First-principles data

Compound  Symmetry  Method  Average electron effective mass [m₀]
FeLi<sub>4</sub>AsO<sub>6</sub>  C2, No. 5  r2SCAN+U  9.40